PBE run on LiCaP (Pnma) finished: computed least direct gap = 1.32 eV